| Formula | Space group | Theory | Theoretical electronic band gap [eV] |
|---|---|---|---|
| La3RhZn3Sn2 | P-62m | mBEEF | 0.00 |
| CoInNi2 | P4/mmm, No. 123 | PBEsol+DMFT | 0.00 |